DFT results

According to r2SCAN, LaSiY (space group I4/mmm) has a resistivity times mean free path along worst axis of 95.9 ×10⁻¹⁶ Ω m² and a spin polarisation of current of 54 %. At the r2SCAN level, Nb$_4$PtTa (space group P2$_1$/m) shows a formation energy of -0.24 eV/atom.